Calculated properties

When InScYN3 in P4/nmm, No. 129 is calculated with PET-OMAD-S+D3(BJ) (machine-learned potential) (remark: without LO-TO splitting), the maximum zone-center phonon frequency (no LO-TO splitting) is 638 cm-1.

When Cu2LaP2 in I4/mmm, No. 139 is calculated with r²SCAN+SOC, the DOS within ~0.2 eV of EF is 0.318 states/eV per atom.

We ran BLYP on LaYSbO4I in I4/mmm and found that its calculated band-gap energy is 1.98 eV.

We ran DFT (r2SCAN) on Al9Ir2Ca in P6/mmm, No. 191 and found that its DOS within ~0.4 eV of EF is 0.163 states/eV per atom.

When a SrRbSb(100) slab in P4/nmm, No. 129 (thickness t = 11.2 Å) is calculated with HSEsol, the calculated band-gap energy is 1.32 eV.

We ran hybrid DFT (HSE06) on a neutral Pt vacancy in Mg5Pt4Zn4 in P-1 (26-atom cell, from the pure elements) (remark: doubtful: it includes the strain energy of another functional's geometry) and found that its energy of formation is 1.95 eV.

We ran DFT (r2SCAN) on GaYIn in P-62m, No. 189 and found that its lattice constant a is 7.441 Å, its c-axis length is 4.300 Å, its density is 6.607 g/cc, its mean nearest-neighbour (NN) spacing is 2.845 Å and its mean nearest-neighbour (NN) distance of yttrium for a coordination number of 11 is 3.238 Å.

When Al3NiCeSi in Cm, No. 8 is calculated with DFT (PBEsol), the E_form is -0.54 eV/atom.